Calculated properties

According to r2SCAN, lanthanum manganese zinc carbide (La2MnZnC) (space group P4/mmm) (remark: metallic, and in good metals electrons carry most of the heat) has a bulk over shear modulus of 1.68, a longitudinal sound speed of 4.54 km/s, a transverse sound speed of 2.61 km/s, a mean sound speed of 2.90 km/s, a Debye temperature of 307 K and a minimum lattice thermal conductivity of 0.68 W/(m K). At the r2SCAN level, HfNi4Rh (space group F-43m) (remark: metallic, and in good metals electrons carry most of the heat) shows a bulk over shear modulus of 2.01, a longitudinal sound speed of 5.63 km/s, a transverse sound speed of 3.08 km/s, a mean sound speed of 3.43 km/s, a Debye temperature of 441 K and a minimum lattice thermal conductivity of 1.2 W/(m K). According to r2SCAN, Bi2CuSbO6 (space group P21/c) has a bulk over shear modulus of 1.99, a longitudinal sound speed of 3.85 km/s, a transverse sound speed of 2.11 km/s, a mean sound speed of 2.36 km/s, a Debye temperature of 293 K and a minimum lattice thermal conductivity of 0.79 W/(m K). According to r2SCAN, KAl(BH4)4 (space group Fddd) has a bulk over shear modulus of 2.27, a longitudinal sound speed of 4.08 km/s, a transverse sound speed of 2.15 km/s, a mean sound speed of 2.40 km/s, a Debye temperature of 334 K and a minimum lattice thermal conductivity of 1.0 W/(m K). According to r2SCAN+rVV10, the Sr-Ir-Au compound Sr6IrAu (space group C2/m) (remark: metallic, and in good metals electrons carry most of the heat) has a bulk over shear modulus of 1.75, a longitudinal sound speed of 2.66 km/s, a transverse sound speed of 1.52 km/s, a mean sound speed of 1.69 km/s, a Debye temperature of 143 K and a minimum lattice thermal conductivity of 0.26 W/(m K). At the r2SCAN level, Y6As3P2Se (space group C2/m) (remark: metallic, and in good metals electrons carry most of the heat) shows a bulk over shear modulus of 1.42, a longitudinal sound speed of 5.65 km/s, a transverse sound speed of 3.41 km/s, a mean sound speed of 3.77 km/s, a Debye temperature of 389 K and a minimum lattice thermal conductivity of 0.83 W/(m K). At the r2SCAN level, hafnium zirconium carbide (Hf3ZrC2) (space group R-3m) (remark: metallic, and in good metals electrons carry most of the heat) shows a bulk over shear modulus of 2.06, a longitudinal sound speed of 4.56 km/s, a transverse sound speed of 2.48 km/s, a mean sound speed of 2.76 km/s, a Debye temperature of 323 K and a minimum lattice thermal conductivity of 0.81 W/(m K). At the r2SCAN+rVV10 level, the Ba-Ni-Rh-Bi compound Ba2NiRhBi4 (space group Amm2) (remark: metallic, and in good metals electrons carry most of the heat) shows a bulk over shear modulus of 2.31, a longitudinal sound speed of 3.15 km/s, a transverse sound speed of 1.65 km/s, a mean sound speed of 1.84 km/s, a Debye temperature of 179 K and a minimum lattice thermal conductivity of 0.38 W/(m K). According to r2SCAN, Sr3Al2SnSi (space group Imm2) (remark: metallic, and in good metals electrons carry most of the heat) has a bulk over shear modulus of 1.38, a longitudinal sound speed of 4.77 km/s, a transverse sound speed of 2.89 km/s, a mean sound speed of 3.20 km/s, a Debye temperature of 307 K and a minimum lattice thermal conductivity of 0.61 W/(m K). According to r2SCAN, the Fe-Rh-Pt compound FeRh9Pt2 (space group P4/mmm) (remark: metallic, and in good metals electrons carry most of the heat) has a bulk over shear modulus of 1.99, a longitudinal sound speed of 5.70 km/s, a transverse sound speed of 3.13 km/s, a mean sound speed of 3.49 km/s, a Debye temperature of 432 K and a minimum lattice thermal conductivity of 1.2 W/(m K). According to r2SCAN+rVV10, CsLaCdTe3 (space group Cmcm) has a bulk over shear modulus of 1.67, a longitudinal sound speed of 2.56 km/s, a transverse sound speed of 1.47 km/s, a mean sound speed of 1.64 km/s, a Debye temperature of 143 K and a minimum lattice thermal conductivity of 0.26 W/(m K). According to r2SCAN, Ca2ZnSbN (space group P4/mmm) (remark: metallic, and in good metals electrons carry most of the heat) has a bulk over shear modulus of 1.41, a longitudinal sound speed of 5.41 km/s, a transverse sound speed of 3.27 km/s, a mean sound speed of 3.61 km/s, a Debye temperature of 396 K and a minimum lattice thermal conductivity of 0.90 W/(m K). According to r2SCAN, the Ti-Fe-Rh compound Ti2FeRh9 (space group P4/mmm) (remark: metallic, and in good metals electrons carry most of the heat) has a bulk over shear modulus of 1.84, a longitudinal sound speed of 6.31 km/s, a transverse sound speed of 3.54 km/s, a mean sound speed of 3.94 km/s, a Debye temperature of 489 K and a minimum lattice thermal conductivity of 1.3 W/(m K). According to r2SCAN, YbAl3(BO3)4 (space group R32) has a bulk over shear modulus of 2.49, a longitudinal sound speed of 8.32 km/s, a transverse sound speed of 4.26 km/s, a mean sound speed of 4.77 km/s, a Debye temperature of 685 K and a minimum lattice thermal conductivity of 2.2 W/(m K). According to r2SCAN+U, LaCrSbO6 (space group Cc) has a bulk over shear modulus of 2.58, a longitudinal sound speed of 6.20 km/s, a transverse sound speed of 3.13 km/s, a mean sound speed of 3.51 km/s, a Debye temperature of 441 K and a minimum lattice thermal conductivity of 1.2 W/(m K). According to r2SCAN, the Ti-Pd-Zn compound Ti2PdZn2 (space group Cmmm) (remark: metallic, and in good metals electrons carry most of the heat) has a bulk over shear modulus of 2.57, a longitudinal sound speed of 5.18 km/s, a transverse sound speed of 2.62 km/s, a mean sound speed of 2.94 km/s, a Debye temperature of 353 K and a minimum lattice thermal conductivity of 0.95 W/(m K). According to r2SCAN, iron phosphide (Fe7P4) (space group P-6m2) (remark: metallic, and in good metals electrons carry most of the heat) has a bulk over shear modulus of 1.79, a longitudinal sound speed of 6.42 km/s, a transverse sound speed of 3.63 km/s, a mean sound speed of 4.04 km/s, a Debye temperature of 532 K and a minimum lattice thermal conductivity of 1.5 W/(m K). According to r2SCAN, LaRh2Al10 (space group Cmcm) (remark: metallic, and in good metals electrons carry most of the heat) has a bulk over shear modulus of 1.53, a longitudinal sound speed of 6.77 km/s, a transverse sound speed of 4.00 km/s, a mean sound speed of 4.43 km/s, a Debye temperature of 518 K and a minimum lattice thermal conductivity of 1.3 W/(m K). At the r2SCAN+rVV10 level, Ca2N (space group P-3m1) (remark: metallic, and in good metals electrons carry most of the heat) shows a bulk over shear modulus of 2.65, a longitudinal sound speed of 5.06 km/s, a transverse sound speed of 2.54 km/s, a mean sound speed of 2.84 km/s, a Debye temperature of 295 K and a minimum lattice thermal conductivity of 0.68 W/(m K). According to r2SCAN, Ca2CoRu3Ge4 (space group P-4m2) (remark: metallic, and in good metals electrons carry most of the heat) has a bulk over shear modulus of 1.96, a longitudinal sound speed of 5.10 km/s, a transverse sound speed of 2.81 km/s, a mean sound speed of 3.13 km/s, a Debye temperature of 359 K and a minimum lattice thermal conductivity of 0.88 W/(m K). At the r2SCAN level, the Zr-Ag-In compound ZrAgIn (space group P-6m2) (remark: metallic, and in good metals electrons carry most of the heat) shows a bulk over shear modulus of 1.88, a longitudinal sound speed of 4.55 km/s, a transverse sound speed of 2.54 km/s, a mean sound speed of 2.83 km/s, a Debye temperature of 307 K and a minimum lattice thermal conductivity of 0.71 W/(m K). According to r2SCAN, the Ag-Sn compound AgSn4 (space group P4/nbm) (remark: metallic, and in good metals electrons carry most of the heat) has a bulk over shear modulus of 4.64, a longitudinal sound speed of 2.96 km/s, a transverse sound speed of 1.21 km/s, a mean sound speed of 1.37 km/s, a Debye temperature of 138 K and a minimum lattice thermal conductivity of 0.34 W/(m K). According to r2SCAN, the Sc-Pd-Pt-Al compound ScPdPtAl (space group F-43m) (remark: metallic, and in good metals electrons carry most of the heat) has a bulk over shear modulus of 4.04, a longitudinal sound speed of 4.65 km/s, a transverse sound speed of 2.01 km/s, a mean sound speed of 2.27 km/s, a Debye temperature of 268 K and a minimum lattice thermal conductivity of 0.76 W/(m K). According to r2SCAN, rubidium calcium bismuth oxide (Rb3Ca2BiO6) (space group C2/m) has a bulk over shear modulus of 1.77, a longitudinal sound speed of 4.96 km/s, a transverse sound speed of 2.81 km/s, a mean sound speed of 3.13 km/s, a Debye temperature of 363 K and a minimum lattice thermal conductivity of 0.90 W/(m K).